DFT results

When SmMnSi (samarium manganese silicide) (P4/nmm) is calculated with MS-B86bl (remark: doubtful), the net moment is 1.30 μB per atom.

We ran SevenNet-0 (machine-learned potential) on AuBiS2 (R-3m) and found that its lowest optical phonon at the zone centre (negative if imaginary) is -53.82 cm⁻¹.